{"formula": "LaYO2Te", "sg": "I4mm, No. 107", "xc": "r²SCAN", "averaged La self-IFC [N/m]": 193, "averaged Y self-IFC [N/m]": 176, "averaged O self-IFC [N/m]": 154, "averaged Te self-IFC [N/m]": 58}
{"formula": "Pb3ZrTi2O9", "sg": "Cm", "case": "electrons", "xc": "HSE06+SOC", "Seebeck coefficient (1e+18 cm⁻³ doping, 300 K) [μV K⁻¹]": -554, "Seebeck coefficient (1e+19 cm⁻³ doping, 300 K) [μV K⁻¹]": -366, "Seebeck coefficient (1e+20 cm⁻³ doping, 300 K) [μV K⁻¹]": -210, "Seebeck coefficient (1e+21 cm⁻³ doping, 300 K) [μV K⁻¹]": -63}
{"formula": "Zn3In2S6", "sg": "P3m1, No. 156", "xc": "r2SCAN+SOC", "remark": "The undoped crystal's own electrons and holes change the coefficient by 10 μV/K or more up to 10¹⁹ per cm³ at 600 K and up to 10¹⁹ at 900 K, and the second set's often at heavier doping and lower temperature too. Those values, of which some even have their sign reversed, hang on the gap, and on giving electrons and holes the same relaxation time. r2SCAN usually makes a gap too narrow. HSE06 gives these bands a gap of 0.74 eV", "σ/τ (undoped, 300 K) [×10¹⁸ per Ω m s]": 0.0032, "σ/τ (undoped, 600 K) [×10¹⁸ per Ω m s]": 0.16, "σ/τ (undoped, 900 K) [×10¹⁸ per Ω m s]": 0.70}
{"formula": "Zn2Si2AsP3", "sg": "C2", "case": "holes", "xc": "HSE06+SOC", "maximum power factor per unit relaxation time (PF/τ) for Seebeck magnitudes ≥ 100 μV/K at room temperature [×10¹⁰ W/(m K² s)]": 12}
{"formula": "RbSc(SO4)2", "sg": "P-3m1, No. 164", "case": "p-type transport", "xc": "HSE06+SOC", "Seebeck coefficient (1e+18 cm⁻³ doping, 900 K) [μV K⁻¹]": 864, "Seebeck coefficient (1e+19 cm⁻³ doping, 900 K) [μV K⁻¹]": 665, "Seebeck coefficient (1e+20 cm⁻³ doping, 900 K) [μV K⁻¹]": 467, "Seebeck coefficient (1e+21 cm⁻³ doping, 900 K) [μV K⁻¹]": 268}
{"formula": "yttrium tritelluride (YTe3)", "sg": "Cmcm, No. 63", "xc": "r2SCAN+rVV10", "one-dimensional rms displacement of Y atoms at 298 K [angstrom]": 0.094, "one-dimensional rms displacement of Te atoms at 298 K [angstrom]": 0.099}
{"formula": "Ag2SiS3", "sg": "Cmc2_1, No. 36", "case": "p-type transport", "xc": "r2SCAN+SOC", "Seebeck coefficient (1e+18 cm⁻³ doping, 600 K) [μV K⁻¹]": 633, "Seebeck coefficient (1e+19 cm⁻³ doping, 600 K) [μV K⁻¹]": 435, "Seebeck coefficient (1e+20 cm⁻³ doping, 600 K) [μV K⁻¹]": 240, "Seebeck coefficient (1e+21 cm⁻³ doping, 600 K) [μV K⁻¹]": 89}
{"formula": "C6H6CuN5", "sg": "Pmmn, No. 59", "case": "n-type carriers", "xc": "r2SCAN+SOC", "Seebeck coefficient (1e+18 cm⁻³ doping, 900 K) [μV K⁻¹]": -783, "Seebeck coefficient (1e+19 cm⁻³ doping, 900 K) [μV K⁻¹]": -584, "Seebeck coefficient (1e+20 cm⁻³ doping, 900 K) [μV K⁻¹]": -386, "Seebeck coefficient (1e+21 cm⁻³ doping, 900 K) [μV K⁻¹]": -192}